* MnCo₂Ti in Fm-3m, no. 225, neutral Ti antisite on the Mn site, 32-atom cell: LDA mean radial displacement of the defect's first coordination shell (positive outward) -0.015 Å, maximum atomic displacement in the host lattice 0.058 Å
* ZnMgSi₂O₆ in R3, no. 146, Sb atom occupying a Mg lattice site, 1 in 4: GGA-PBEsol lattice constant a 4.770 Å, c 14.49 Å, mean distance between the dopant and its 6 nearest neighbours 2.309 Å, per-atom volume change ΔV/V0 6.509 %
* ZnCdO₂(11-20) in R3m, no. 160, 6.9 Å film: r²SCAN mean distance to the closest neighbouring atom 1.963 Å, film thickness t from the outermost nuclear positions 5.454 Å, minimum nearest-neighbour distance 1.861 Å
* SnMgO₂I₂ in Pmm2, no. 25: PBE+D3(BJ) lattice constant a 3.708 Å, unit-cell edge length b 3.982 Å, c 9.012 Å, mass per unit volume 5.350 g/cm³, mean distance to the closest neighbouring atom 2.348 Å, average interlayer spacing 9.012 Å
* HfZrN2 in P-6m2: MACE-MPA-0 (machine-learned potential) bulk modulus B0 249 GPa
* HfIr3Co3As4 in Amm2: WC electronic DOS in a window of about ±0.4 eV centered on the Fermi energy 0.632 states/eV per atom
* zinc blende boron monoarsenide, neutral B vacancy, 32-atom cell, As-rich: PET-OMat-S (machine-learned potential) formation energy 2.1 eV
* AuLi₃(110) in Fm-3m, no. 225, 13.2 Å film: GGA-PBE electron work function 3.1 eV